Relaxed structures from a DFT study of a C vacancy near the interface of SiO2 on 4H-SiC(1-100)

They can include metastable forms and reference structures, such as a clean host or a free molecule. Learned potentials proposed many of the starting structures, and made any amorphous part.

A periodic cell (C79H4O69Si112, charge -1, net moment 1 μB), relaxed in r2SCAN:
264
Lattice="12.3112 0 0 0 10.0772 0 -0.1149 0.7693 25.09" pbc="T T T"
Si 7.633 5.162 0.197
Si 4.537 5.271 0.183
C 7.772 7.066 0.219
C 1.498 7.176 0.249
C 4.615 7.185 0.163
H 3.041 10.022 0.188
Si 1.486 5.285 0.324
Si 10.758 5.137 0.362
C 10.753 7.029 0.385
Si 6.105 2.684 1.147
Si 3.034 2.774 1.131
C 9.162 4.535 1.135
C 6.084 4.569 1.057
Si 3.064 7.755 1.147
Si 6.172 7.766 1.07
Si 12.304 2.643 1.173
Si 9.194 2.69 1.237
C -0.002 4.529 1.183
C 3.042 4.669 1.19
Si 9.227 7.752 1.217
Si 12.291 7.753 1.204
C 3.051 9.622 1.211
C 6.176 9.649 1.171
C 9.203 9.647 1.192
C 12.243 9.631 1.207
Si 4.6 0.196 2.038
C 1.537 2.079 2.04
C 4.559 2.094 2.009
Si 1.508 0.185 2.062
Si 7.674 0.183 2.104
Si 10.733 0.178 2.116
C 7.642 2.08 2.074
C 10.751 2.074 2.082
Si 6.118 5.21 2.886
Si 9.19 5.206 2.929
C 3.06 7.13 2.932
C 6.157 7.109 2.863
Si 3.052 5.241 2.96
Si 12.291 5.193 2.964
C -0.014 7.094 2.96
C 9.223 7.102 2.965
Si 1.52 2.696 3.831
Si 4.576 2.701 3.809
Si 7.659 2.699 3.839
Si 10.75 2.696 3.849
C 4.593 4.592 3.81
C 7.652 4.587 3.806
C 10.734 4.584 3.825
Si 4.609 7.743 3.804
Si 7.674 7.729 3.824
C 1.507 9.624 3.838
C 4.602 9.632 3.816
C 1.518 4.587 3.85
Si 1.521 7.737 3.855
Si 10.765 7.723 3.87
C 7.677 9.617 3.855
C 10.745 9.612 3.87
Si 3.053 0.17 4.723
Si 6.131 0.179 4.721
C 3.052 2.067 4.705
C 6.119 2.074 4.695
C 9.206 2.072 4.724
C 12.287 2.07 4.719
Si -0.022 0.17 4.75
Si 9.211 0.174 4.75
Si 1.51 5.216 5.634
Si 4.59 5.219 5.595
Si 7.664 5.22 5.595
Si 10.744 5.219 5.613
C 1.519 7.109 5.633
C 4.601 7.115 5.586
C 7.678 7.112 5.593
C 10.769 7.109 5.645
Si -0.029 2.696 6.498
Si 3.042 2.69 6.482
Si 6.127 2.699 6.468
Si 9.213 2.7 6.503
C 3.057 4.579 6.496
C 6.125 4.586 6.467
C 9.206 4.588 6.487
C 12.268 4.587 6.502
Si 3.056 7.724 6.532
Si 6.141 7.739 6.481
Si 9.217 7.736 6.507
C -0.025 9.613 6.521
C 3.051 9.614 6.498
C 6.137 9.627 6.487
C 9.216 9.626 6.515
Si 0.003 7.726 6.585
C 4.593 2.07 7.33
C 1.498 2.049 7.354
C 7.666 2.076 7.36
C 10.75 2.079 7.403
Si 1.509 10.227 7.415
Si 4.592 10.251 7.369
Si 7.674 10.259 7.385
Si 10.757 10.255 7.416
Si 6.123 5.226 8.238
C 6.163 7.117 8.242
Si 3.048 5.218 8.289
Si 9.209 5.228 8.271
Si 12.265 5.232 8.296
C 3.075 7.093 8.302
C 9.216 7.12 8.276
C 0.015 7.109 8.391
Si 1.48 2.681 9.118
Si 4.595 2.712 9.081
Si 7.663 2.709 9.131
C 1.478 4.54 9.106
C 7.654 4.597 9.102
Si 4.634 7.721 9.143
C 4.598 9.614 9.132
Si 10.749 2.711 9.195
C 4.612 4.593 9.165
C 10.719 4.597 9.212
Si 7.682 7.749 9.162
Si 10.747 7.737 9.199
C 1.505 9.629 9.196
C 7.679 9.634 9.156
C 10.755 9.631 9.19
Si 1.642 7.697 9.523
C 3.055 2.066 9.899
C 6.109 2.073 9.963
C 9.192 2.078 10.03
Si 3.057 10.257 10.012
Si 6.125 10.266 10.007
C -0.024 2.096 10.11
Si -0.017 10.27 10.092
Si 9.217 10.271 10.058
Si 7.633 5.247 10.849
Si 1.406 5.258 10.846
C 4.728 7.118 10.931
Si 4.634 5.239 10.972
Si 10.69 5.256 11.016
C 7.674 7.145 10.951
C 10.643 7.142 10.998
Si 3.097 7.812 11.496
Si 3.015 2.729 11.587
Si 6.058 2.695 11.709
C 2.992 4.615 11.688
Si 12.241 7.762 11.712
Si 9.197 2.688 11.802
C 9.1 4.561 11.775
Si 6.174 7.818 11.846
C 3.092 9.654 11.799
C 6.13 9.695 11.782
Si -0.034 2.757 11.923
C 6.195 4.563 11.856
C 12.217 4.633 11.927
Si 9.156 7.822 11.887
C -0.034 9.644 11.891
C 9.21 9.698 11.852
C 1.6 2.077 12.64
C 4.506 2.146 12.585
C 7.589 2.127 12.638
C 10.717 2.086 12.728
Si 1.565 10.245 12.675
Si 4.584 10.328 12.673
Si 7.64 10.342 12.683
Si 10.754 10.293 12.799
O 2.932 7.012 12.963
O 8.684 4.957 13.15
O -0.049 7.121 13.238
Si 2.889 5.414 13.343
Si 7.14 4.459 13.514
O 6.37 7.514 13.486
O 8.963 7.572 13.527
Si 0.051 5.528 13.579
H 10.656 2.489 13.749
O 2.112 2.568 13.937
O 7.301 2.85 13.892
Si 3.746 2.89 14.083
H 4.628 9.883 14.083
O 3.955 4.535 14.246
O 1.52 5.253 14.186
O 7.606 9.739 14.206
O 1.707 9.766 14.22
Si 7.649 8.11 14.347
O 10.806 9.82 14.377
O 11.355 5.159 14.799
O 6.63 5.13 14.862
O 4.207 2.201 15.45
Si 1.768 9.01 15.631
O 2.832 7.765 15.682
O 7.663 7.832 15.946
Si 11.201 9.417 15.893
O 0.249 8.519 15.957
O 11.037 3.129 16.44
Si 11.339 4.722 16.352
Si 6.121 5.191 16.385
O 5.102 6.452 16.47
O 9.977 8.694 16.641
O 2.28 10.095 16.743
O 11.545 0.637 16.783
Si 4 7.565 16.803
Si 4.195 2.898 16.9
O 5.49 3.833 16.998
O 2.96 3.925 17.087
O 0.451 4.971 17.129
O 10.14 5.479 17.113
O 4.637 9.064 17.076
O 7.445 5.291 17.257
Si 8.517 8.368 17.25
Si 11.716 2.06 17.448
O 0.952 2.461 17.7
Si 3.592 10.181 17.699
Si 1.536 3.971 17.823
O 4.161 1.611 17.893
Si 8.808 5.556 18.023
O 7.779 9.654 17.971
O 3.241 7.156 18.186
O 8.678 7.163 18.365
O 11.049 2.157 18.915
O 8.89 4.382 19.162
O 3.213 9.634 19.184
O 1.816 4.365 19.367
Si 3.339 8.05 19.538
Si 8.017 10.216 19.506
O 9.592 9.811 19.634
O 7.887 1.8 19.79
O 4.817 7.785 20.132
Si 8.563 3.261 20.321
O 11.698 8.176 20.349
Si 11.292 2.176 20.517
O 2.088 7.641 20.454
O 7.013 9.325 20.478
Si 10.678 9.392 20.751
Si 1.216 4.358 20.866
O 11.548 0.66 21.04
O 0.209 3.101 21.002
O 9.915 2.801 21.09
O 0.403 5.757 21.057
Si 0.621 7.365 21.067
Si 6.107 8.071 21.064
O 6.934 6.679 21.234
O 7.788 4.186 21.445
O 2.443 4.155 21.941
O 9.689 8.99 21.956
Si 7.804 5.658 22.165
O 9.244 6.44 22.344
O 5.484 8.334 22.527
O 0.629 7.907 22.576
Si 9.385 7.899 23.079
O 2.941 8.962 23.126
Si 2.746 4.508 23.495
Si 4.479 8.921 23.627
O 7.318 5.478 23.714
Si 1.411 8.789 23.661
O 0.775 10.303 23.697
O 4.976 10.485 23.745
O 4.098 5.417 23.757
O 7.654 0.892 23.871
O 10.501 0.863 23.901
O 1.46 5.421 23.909
O 8.008 8.242 23.914
H 10.699 5.495 24.039
O 10.664 8.123 24.056
Si 11.989 1.031 24.583
Si 6.179 1.109 24.57
Si 9.078 1.198 24.617
O 2.861 3.258 24.567
O -0.088 2.651 24.777
O 5.966 2.72 24.753
O 9.087 2.821 24.822

A periodic cell (C79H4O69Si112, charge -1, net moment 1 μB), relaxed in r2SCAN:
264
Lattice="12.3112 0 0 0 10.0772 0 -0.1149 0.7693 25.09" pbc="T T T"
Si 7.625 5.163 0.186
Si 4.524 5.272 0.18
C 7.761 7.069 0.209
C 1.485 7.177 0.247
C 4.601 7.186 0.164
H 3.03 10.022 0.188
Si 1.474 5.286 0.322
Si 10.747 5.139 0.359
C 10.742 7.031 0.385
Si 6.093 2.686 1.147
Si 3.022 2.775 1.127
C 9.15 4.535 1.132
C 6.074 4.571 1.05
Si 3.051 7.755 1.148
Si 6.157 7.766 1.069
Si 12.292 2.643 1.171
Si 9.181 2.691 1.235
C 12.297 4.53 1.182
C 3.031 4.67 1.189
Si 9.211 7.752 1.211
Si 12.279 7.753 1.203
C 3.038 9.622 1.212
C 6.162 9.649 1.171
C 9.189 9.647 1.189
C 12.231 9.631 1.204
Si 4.587 0.195 2.04
C 1.526 2.079 2.038
C 4.547 2.095 2.01
Si 1.495 0.186 2.061
Si 7.66 0.183 2.103
Si 10.72 0.178 2.111
C 7.629 2.08 2.074
C 10.739 2.074 2.079
Si 6.105 5.21 2.885
Si 9.177 5.204 2.926
C 3.046 7.128 2.932
C 6.138 7.109 2.867
Si 3.04 5.241 2.96
Si 12.28 5.192 2.963
C 9.202 7.101 2.957
C 12.284 7.093 2.959
Si 1.51 2.695 3.831
Si 4.564 2.701 3.811
Si 7.646 2.697 3.839
Si 10.738 2.694 3.846
C 4.582 4.592 3.812
C 7.639 4.585 3.805
C 10.722 4.582 3.822
Si 4.587 7.742 3.815
Si 7.656 7.727 3.824
C 1.495 9.624 3.836
C 4.587 9.631 3.818
C 1.508 4.586 3.851
Si 1.509 7.736 3.854
Si 10.743 7.722 3.856
C 7.661 9.616 3.854
C 10.731 9.611 3.864
Si 3.04 0.168 4.726
Si 6.117 0.176 4.723
Si 9.197 0.172 4.746
Si 12.275 0.17 4.744
C 3.04 2.068 4.71
C 6.107 2.071 4.697
C 9.194 2.07 4.722
C 12.276 2.068 4.716
Si 1.5 5.214 5.636
Si 4.578 5.218 5.6
Si 7.651 5.216 5.595
Si 10.732 5.215 5.61
C 1.501 7.107 5.633
C 4.571 7.113 5.609
C 7.653 7.108 5.593
C 10.739 7.105 5.623
Si 3.033 2.693 6.489
Si 6.116 2.693 6.472
Si 9.202 2.696 6.502
Si 12.273 2.693 6.496
C 3.049 4.586 6.504
C 6.115 4.58 6.47
C 9.196 4.585 6.486
C 12.26 4.579 6.503
Si 6.119 7.733 6.49
Si 9.194 7.733 6.499
Si 12.277 7.724 6.545
C 3.036 9.612 6.501
C 6.121 9.621 6.49
C 9.202 9.622 6.51
C 12.271 9.613 6.513
Si 3.019 7.724 6.567
C 4.582 2.062 7.336
C 1.49 2.053 7.358
C 7.656 2.069 7.361
C 10.741 2.077 7.4
Si 1.498 10.233 7.408
Si 4.577 10.243 7.376
Si 7.661 10.252 7.384
Si 10.742 10.254 7.409
Si 6.115 5.214 8.243
Si 3.042 5.221 8.305
Si 9.203 5.223 8.27
Si 12.264 5.217 8.296
C 6.127 7.106 8.253
C 9.183 7.114 8.266
C 12.248 7.094 8.312
C 2.997 7.103 8.383
Si 1.485 2.678 9.129
Si 4.587 2.69 9.092
Si 7.658 2.698 9.133
C 1.496 4.541 9.123
C 7.652 4.586 9.104
C 4.588 9.599 9.138
Si 10.745 2.715 9.192
C 4.61 4.574 9.171
C 10.72 4.598 9.212
Si 4.597 7.71 9.167
Si 7.659 7.737 9.163
Si 10.708 7.731 9.185
C 1.487 9.633 9.181
C 7.669 9.623 9.153
C 10.745 9.63 9.181
Si 1.35 7.715 9.488
C 3.051 2.028 9.92
C 6.107 2.056 9.969
C 9.191 2.072 10.028
Si 3.044 10.206 10.02
Si 6.118 10.249 10.008
C -0.027 2.114 10.105
Si -0.028 10.298 10.084
Si 9.209 10.266 10.052
Si 7.657 5.229 10.852
Si 1.544 5.258 10.871
C 4.722 7.087 10.939
C 7.683 7.126 10.95
Si 4.671 5.2 10.983
Si 10.73 5.262 11.018
C 10.656 7.142 10.994
Si -0.007 7.857 11.515
Si 3.047 2.682 11.613
Si 6.072 2.66 11.723
C 3.073 4.551 11.743
Si 3.138 7.64 11.729
Si 9.213 2.685 11.799
C 9.134 4.557 11.776
Si 6.188 7.789 11.847
C 3.071 9.546 11.808
C 6.139 9.662 11.778
C 9.214 9.693 11.843
Si -0.006 2.766 11.925
C 6.224 4.532 11.864
C -0.024 4.654 11.907
Si 9.172 7.814 11.884
C -0.045 9.689 11.874
C 1.62 2.045 12.649
C 4.527 2.062 12.6
C 7.611 2.11 12.641
C 10.734 2.102 12.727
Si 1.556 10.216 12.677
Si 4.586 10.249 12.666
Si 7.648 10.326 12.679
Si 10.758 10.305 12.783
O 0.298 7.149 12.996
O 8.711 4.938 13.154
O 3.334 6.907 13.225
Si 3.032 5.318 13.431
Si 7.166 4.442 13.521
Si 0.184 5.595 13.514
O 6.398 7.492 13.483
O 8.987 7.563 13.525
H 10.657 2.502 13.747
O 7.317 2.831 13.897
O 2.135 2.507 13.958
Si 3.777 2.76 14.12
H 4.625 9.794 14.074
O 1.606 5.226 14.185
O 1.699 9.748 14.227
O 7.616 9.725 14.202
O 4.038 4.385 14.323
Si 7.67 8.097 14.344
O 10.794 9.805 14.35
O 11.453 5.368 14.756
O 6.668 5.129 14.865
O 4.212 2.081 15.501
O 2.785 7.768 15.74
Si 1.75 9.027 15.659
O 7.68 7.831 15.945
Si 11.187 9.463 15.879
O 0.223 8.551 15.976
O 11.099 3.229 16.338
Si 11.389 4.832 16.287
Si 6.119 5.186 16.375
O 5.081 6.437 16.446
O 11.54 0.726 16.696
O 9.966 8.768 16.656
Si 3.99 7.555 16.816
O 2.271 10.123 16.756
Si 4.208 2.87 16.911
O 5.508 3.806 16.967
O 2.985 3.92 17.071
O 0.489 5.044 17.105
O 10.143 5.518 17.051
O 4.622 9.058 17.086
O 7.428 5.316 17.27
Si 8.514 8.391 17.252
Si 11.716 2.142 17.375
O 0.946 2.522 17.68
Si 3.584 10.183 17.713
Si 1.558 4.02 17.8
O 4.16 1.61 17.943
Si 8.822 5.576 17.988
O 7.75 9.661 17.974
O 3.264 7.129 18.211
O 8.699 7.179 18.353
O 11.023 2.203 18.837
O 8.917 4.398 19.123
O 3.192 9.622 19.189
O 1.842 4.415 19.344
Si 3.338 8.042 19.55
Si 8.003 10.235 19.503
O 9.575 9.817 19.623
O 7.884 1.822 19.771
O 4.817 7.801 20.15
Si 8.574 3.284 20.286
O 11.696 8.185 20.336
Si 11.294 2.196 20.44
O 2.087 7.632 20.464
O 7.006 9.351 20.49
Si 10.678 9.407 20.728
Si 1.22 4.374 20.835
O 0.221 3.107 20.922
O 11.553 0.68 20.968
O 9.928 2.816 21.046
O 0.388 5.76 21.044
Si 0.611 7.368 21.061
Si 6.108 8.091 21.075
O 6.94 6.702 21.234
O 7.807 4.213 21.413
O 2.428 4.162 21.932
O 9.708 9.013 21.955
Si 7.814 5.675 22.153
O 9.252 6.461 22.334
O 5.485 8.342 22.54
O 0.613 7.908 22.571
Si 9.39 7.919 23.072
O 2.928 8.96 23.124
Si 2.731 4.511 23.488
Si 4.465 8.924 23.629
O 7.327 5.479 23.701
Si 1.397 8.788 23.658
O 0.76 10.303 23.692
O 4.956 10.491 23.749
O 4.083 5.42 23.753
O 7.638 0.894 23.869
O 10.487 0.868 23.899
O 1.446 5.423 23.906
O 8.007 8.251 23.907
H 10.688 5.499 24.036
O 10.662 8.133 24.058
Si 11.976 1.032 24.579
Si 6.163 1.111 24.569
Si 9.063 1.2 24.614
O 2.848 3.262 24.562
O -0.099 2.651 24.776
O 5.953 2.722 24.753
O 9.072 2.823 24.82

A periodic cell (C79H4O69Si112, charge -1, net moment 1 μB), relaxed in r2SCAN:
264
Lattice="12.3112 0 0 0 10.0772 0 -0.1149 0.7693 25.09" pbc="T T T"
Si 7.639 5.152 0.19
Si 4.537 5.262 0.186
C 7.776 7.057 0.209
C 4.611 7.175 0.176
H 3.039 10.005 0.186
Si 1.487 5.272 0.325
C 1.499 7.163 0.251
Si 10.758 5.125 0.363
C 10.756 7.017 0.388
Si 6.105 2.675 1.146
Si 3.034 2.762 1.128
C 9.162 4.522 1.137
C 6.088 4.56 1.053
Si 6.173 7.754 1.068
Si 12.303 2.629 1.169
Si 9.191 2.677 1.233
C -0.002 4.515 1.184
C 3.042 4.656 1.192
Si 3.062 7.741 1.153
Si 9.225 7.739 1.211
Si 12.293 7.738 1.206
C 3.049 9.609 1.211
C 6.174 9.637 1.168
C 9.2 9.633 1.186
C 12.242 9.617 1.203
Si 4.599 0.182 2.036
C 1.536 2.065 2.036
C 4.559 2.082 2.007
Si 1.506 0.172 2.058
Si 7.672 0.17 2.1
Si 10.73 0.164 2.108
C 7.64 2.067 2.073
C 10.748 2.059 2.075
Si 6.118 5.197 2.888
Si 9.188 5.19 2.931
C 3.06 7.114 2.934
C 6.156 7.096 2.862
Si 3.051 5.226 2.964
Si 12.292 5.177 2.966
C -0.013 7.078 2.96
C 9.218 7.086 2.956
Si 1.518 2.68 3.828
Si 4.575 2.687 3.808
Si 7.655 2.683 3.838
Si 10.745 2.678 3.842
C 4.593 4.578 3.816
C 7.65 4.571 3.811
C 10.735 4.566 3.828
Si 4.606 7.728 3.807
Si 7.671 7.712 3.821
C 1.505 9.608 3.833
C 4.6 9.617 3.812
C 7.673 9.601 3.85
C 1.518 4.57 3.855
Si 1.524 7.72 3.854
Si 10.758 7.706 3.856
C 10.74 9.595 3.86
Si 3.052 0.153 4.718
Si 6.128 0.163 4.718
Si 9.207 0.156 4.743
Si 12.283 0.152 4.737
C 3.05 2.053 4.704
C 6.116 2.058 4.695
C 9.203 2.055 4.72
C 12.28 2.051 4.708
Si 1.51 5.197 5.642
Si 4.586 5.204 5.605
Si 7.66 5.202 5.603
Si 10.745 5.197 5.618
C 1.519 7.09 5.631
C 4.595 7.099 5.593
C 7.672 7.093 5.589
C 10.755 7.086 5.622
Si 3.038 2.679 6.48
Si 6.121 2.682 6.469
Si 9.208 2.679 6.5
Si 12.27 2.674 6.485
C 3.054 4.57 6.516
C 6.119 4.567 6.481
C 9.207 4.567 6.494
C 12.273 4.561 6.519
Si -0.018 7.7 6.54
Si 3.051 7.705 6.547
Si 6.138 7.719 6.482
Si 9.211 7.715 6.495
C 3.048 9.596 6.492
C 6.131 9.61 6.484
C 9.21 9.604 6.505
C 12.276 9.589 6.505
C 1.483 2.025 7.327
C 4.587 2.062 7.331
C 7.661 2.058 7.357
C 10.744 2.055 7.398
Si 1.502 10.21 7.388
Si 4.586 10.241 7.365
Si 7.669 10.24 7.379
Si 10.748 10.232 7.405
C 6.159 7.09 8.241
Si -0.027 5.19 8.324
Si 3.053 5.209 8.322
Si 6.116 5.203 8.258
Si 9.216 5.206 8.278
C -0.03 7.069 8.314
C 3.05 7.088 8.349
C 9.211 7.096 8.262
Si 1.479 2.624 9.088
Si 4.572 2.677 9.098
Si 7.656 2.691 9.128
C 7.66 4.579 9.11
Si 4.646 7.73 9.149
C 4.608 9.592 9.116
C 7.674 9.614 9.148
Si 10.743 2.685 9.191
C 1.516 4.513 9.159
C 4.594 4.575 9.218
C 10.736 4.57 9.228
Si 7.687 7.728 9.156
Si 10.735 7.706 9.185
C 1.478 9.602 9.162
C 10.745 9.603 9.178
Si 1.432 7.725 9.392
C 3.033 1.922 9.835
C 6.102 2.063 9.956
C 9.183 2.055 10.026
Si 3.048 10.135 9.997
Si 9.212 10.247 10.048
Si 6.125 10.257 10.001
C -0.035 2.07 10.102
Si -0.03 10.25 10.077
Si 7.665 5.236 10.855
C 7.748 7.13 10.944
C 4.879 7.21 10.904
Si 1.676 4.604 11.04
Si 10.762 5.213 11.04
Si 4.68 5.36 10.993
C 10.697 7.095 10.993
Si 2.812 2.56 11.507
Si 0.017 7.798 11.519
Si 6.014 2.703 11.694
C 2.963 5.641 11.721
Si 9.176 2.668 11.797
C 9.139 4.542 11.782
Si 3.321 7.565 11.833
Si 6.284 7.859 11.829
C 3.058 9.489 11.793
C 6.147 9.719 11.784
C 9.211 9.672 11.839
C 6.202 4.57 11.865
Si 9.217 7.793 11.89
C -0.041 9.627 11.864
Si 12.247 2.656 11.951
C -0.002 4.554 11.976
C 4.406 2.147 12.493
C 7.551 2.134 12.631
Si 4.55 10.296 12.63
C 1.515 1.897 12.698
C 10.672 2.04 12.731
Si 1.55 10.108 12.72
Si 7.648 10.351 12.685
Si 10.747 10.251 12.783
O 0.305 7.098 12.991
O 8.713 4.936 13.155
Si 7.158 4.462 13.514
Si 3.092 5.682 13.54
O 3.612 7.239 13.501
O 6.476 7.523 13.456
O 9.047 7.565 13.54
Si 0.24 5.56 13.551
H 10.634 2.443 13.752
O 2.051 2.604 13.876
O 7.286 2.852 13.895
Si 3.692 2.877 14.008
H 4.615 9.946 14.063
O 4.018 4.484 14.17
O 1.702 9.573 14.243
O 7.662 9.745 14.207
O 1.677 5.408 14.282
Si 7.724 8.114 14.345
O 10.812 9.767 14.354
O 11.49 5.315 14.769
O 6.677 5.162 14.857
O 4.142 2.18 15.38
Si 1.715 8.934 15.709
O 2.697 7.653 15.893
O 7.691 7.839 15.947
Si 11.178 9.451 15.895
O 0.18 8.499 16.027
Si 11.397 4.818 16.31
O 11.098 3.219 16.37
Si 6.133 5.174 16.368
O 5.077 6.405 16.453
O 11.57 0.722 16.679
O 9.945 8.803 16.684
O 2.248 10.084 16.742
Si 4.195 2.879 16.829
O 5.519 3.778 16.908
Si 3.988 7.506 16.868
O 2.995 3.947 17.05
O 10.144 5.525 17.043
O 0.487 5.038 17.14
O 4.606 9.026 17.051
O 7.432 5.295 17.279
Si 8.501 8.394 17.27
Si 11.743 2.128 17.382
O 0.976 2.514 17.665
Si 3.58 10.163 17.669
O 4.161 1.593 17.827
Si 1.577 4.017 17.802
Si 8.828 5.572 17.989
O 7.735 9.652 18.009
O 3.354 7.088 18.304
O 8.693 7.172 18.358
O 11.064 2.176 18.849
O 8.941 4.394 19.123
O 3.218 9.633 19.164
O 1.877 4.39 19.346
Si 8.023 10.238 19.527
Si 3.375 8.07 19.59
O 9.597 9.821 19.629
O 7.905 1.825 19.781
O 4.842 7.869 20.219
Si 8.598 3.285 20.29
O 11.717 8.185 20.337
Si 11.32 2.19 20.453
O 2.107 7.679 20.487
O 7.047 9.367 20.543
Si 10.698 9.404 20.735
Si 1.25 4.369 20.835
O 0.244 3.107 20.931
O 11.573 0.676 20.989
O 9.954 2.819 21.046
O 0.429 5.764 21.028
Si 0.633 7.373 21.064
Si 6.149 8.109 21.125
O 6.967 6.707 21.246
O 7.828 4.213 21.414
O 2.454 4.157 21.934
O 9.73 9.001 21.957
Si 7.838 5.671 22.159
O 9.279 6.448 22.34
O 0.622 7.893 22.581
O 5.54 8.331 22.6
Si 9.418 7.907 23.076
O 2.947 8.938 23.126
Si 2.749 4.502 23.492
Si 4.479 8.915 23.648
O 7.347 5.469 23.705
Si 1.413 8.774 23.662
O 0.778 10.29 23.694
O 4.099 5.412 23.758
O 4.954 10.489 23.756
O 7.647 0.881 23.866
O 10.499 0.855 23.897
O 1.461 5.41 23.908
O 8.037 8.239 23.911
H 10.698 5.483 24.041
O 10.689 8.121 24.062
Si 11.988 1.017 24.578
Si 6.173 1.102 24.568
Si 9.073 1.185 24.611
O 2.863 3.25 24.562
O -0.087 2.636 24.774
O 5.967 2.713 24.752
O 9.081 2.809 24.818
